Simulation summary

antifluorite Na2S (space group Fm-3m), holes | HSE06 + SOC | Seebeck coefficient (1e+18 cm⁻³ doping, 300 K): 765 μV/K | Seebeck coefficient (1e+19 cm⁻³ doping, 300 K): 567 μV/K | Seebeck coefficient (1e+20 cm⁻³ doping, 300 K): 371 μV/K | Seebeck coefficient (1e+21 cm⁻³ doping, 300 K): 191 μV/K
rhombohedral As₂TeSe₂ (space group R3m), holes | r²SCAN + SOC (remark: The undoped crystal's own electrons and holes change the coefficient by 10 μV/K or more up to 10¹⁸ per cm³ at 600 K and up to 10¹⁹ at 900 K, and the second set's often at heavier doping and lower temperature too. Those values, of which some even have their sign reversed, hang on the gap, and on giving electrons and holes the same relaxation time. r2SCAN usually makes a gap too narrow. HSE06 gives these bands a gap of 0.69 eV) | Seebeck coefficient (1e+18 cm⁻³ doping, 300 K): 554 μV/K | Seebeck coefficient (1e+19 cm⁻³ doping, 300 K): 358 μV/K | Seebeck coefficient (1e+20 cm⁻³ doping, 300 K): 179 μV/K | Seebeck coefficient (1e+21 cm⁻³ doping, 300 K): 59 μV/K